Computed values

Compound	Symmetry	Case	Theory	Remark	Result
bare Ru(0001)	-	tetraisopropoxohafnium adsorbed on a full inhibitor layer of (dimethylamino)trimethylsilane (bound by SiMe3(NMe2) → SiC5H14N* + ½ H2; 1.9 per nm²), less one molecule per cell,, 1.57 nm² cell	transition-state theory on optB88-vdW//r2SCAN+rVV10	not checked against measurements; with estimated vibrations	activation energy of non-dissociative desorption at 250 °C (Arrhenius) 2.07 eV; log10 of the molecular desorption rate constant in s⁻¹ at 150 °C -3.2; log10 of the molecular desorption rate constant in s⁻¹ at 250 °C 1.6; log10 of the molecular desorption rate constant in s⁻¹ at 350 °C 4.8
B1-TiN(111)/fcc-Al(111) interface with Ti-terminated TiN	-	listed bottom to top, strain ≤ 3%, close-packed rows parallel	LAK + Landauer transport	the same calculation in r2SCAN missed its lab check on sharp joins of pure metals; an idealized interface	RA 2.35 fΩ m²; average electron backscattering probability at the interface for incidence from the lower TiN 75.5 %; average probability that an electron coming from the upper Al is reflected 75.0 %; Landauer conductance per unit cross-sectional area 0.3204 ×10¹⁵ S/m²
otherwise clean Si0.5Ge0.5(001)-(2×1) coherently strained to Si (−2.0% strain)	-	reaction SiH2Cl* → SiH2* + Cl* (decomposition of an adsorbed fragment; the group's Cl moves to a surface Si atom that is three or more bonds from its site, and its Si atom bonds to a surface Ge atom that is two bonds from its site) at the two atoms of one dimer (Si-SiH2Cl and Si-Cl), 2.36 nm² surface cell	r2SCAN+rVV10	a state with two lone dangling bonds may have a lower, spin-polarized form; one random arrangement of the alloy; the reference surface relaxed to a lower form	Cl-Si bond length of the newly formed bond in the product 2.08 Å; Si-Ge bond length of the newly formed bond in the product 2.46 Å
single gas-phase pair of neutral Ne and Nb atoms	-	lowest potential curve found, separated-atom asymptote set to zero	scalar-relativistic LDA	not checked against measurements	interaction energy at a separation of 0.5 Å 837.2 eV; interaction energy at a separation of 0.6 Å 467.4 eV; interaction energy at a separation of 0.7 Å 265.0 eV; interaction energy at a separation of 0.8 Å 157.7 eV; interaction energy at a separation of 0.9 Å 99.12 eV; interaction energy at a separation of 1 Å 64.44 eV
surface reaction SiCl2F* → SiCl2* + F* on the Si-terminated MnP-type RhSi(011) surface (axes b < a < c)	-	-	harmonic transition-state theory on optB88-vdW//rev-vdW-DF2	the same calculation in rev-vdW-DF2 missed its lab check on barriers	200 °C forward rate constant, log10(k/s⁻¹) 9.3; 300 °C forward rate constant, log10(k/s⁻¹) 9.9; 400 °C forward rate constant, log10(k/s⁻¹) 10.3; log10 of the reverse rate constant in s⁻¹ at 300 °C, per site at unit coverages 5.5
polar orthorhombic (Pca21) ZrO2	-	(111) film at -2% biaxial strain, uniform polarization reversal with oxygen crossing the cation planes, through Pbcm	GGA-PBEsol	not checked against measurements	switching barrier Eb 119.5 meV per formula unit; Ps = ΔP/2 along the c axis 64.1 μC/cm2
bulk In2O3	Ia-3	etch reaction 1/2 In2O3(s) + 3 HCl(g) + CO(g) → InCl3(CO)(g) + 1.5 H2O(g)	ωB97M-V//r2SCAN+rVV10	only r2SCAN+rVV10 has a lab check's verdict; the last uptake includes an O atom's return to its site	overall reaction energy, normalized per atom removed -0.49 eV
ZrO2, polar orthorhombic Pca21 structure, O sublattice 4.69% vacant with no charge compensation	-	Zr32O61 supercell, cell shape and volume relaxed to zero stress	r2SCAN+rVV10	-	cell volume divided by the number of cation sites 33.70 Å³; mean polar off-site displacement of the anion sublattice from fluorite 0.317 Å
polar orthorhombic (Pca21) HfO2 with Gd on 6.25% of the cation sites and Ta on 6.25% of the cation sites	-	stress-free, one quasi-random Hf28Gd2Ta2O64 cell	HSE	not checked against measurements; 4f levels left out	calculated energy gap (counting any defect levels) 5.41 eV
single F_Co defect in the first atomic layer of CoSi2(110) (Co/Si termination)	-	F displaced from the lattice site after relaxation	r2SCAN+rVV10 on rescaled rev-vdW-DF2 geometries	the same calculation in rev-vdW-DF2 missed its lab check on pure metals	formation energy of substitutional F on the Co site, with μ_F from gas-phase HF − ½ H2 and μ_Co from ferromagnetic bulk Co -0.30 eV; segregation energy ΔE_seg referenced to a like site 3.8 Å beneath the surface (negative values favour this site) -2.63 eV
the gas-phase reaction cyclo[C(CH3)(SiI3)CHCHCHCH] → cyclo[C(CH2)CHCHCHCH] + SiHI3	-	-	ωB97M-V//PBE0-D3(BJ)	not checked against measurements	ΔrH(298 K) 142.6 kJ mol⁻¹
dissociative electron capture by gaseous TiI3 to give TiI2 + I⁻	-	-	B2GP-PLYP-D3(BJ)//ωB97X-D3(BJ)	not checked against measurements	0 K thermochemical threshold energy 0.13 eV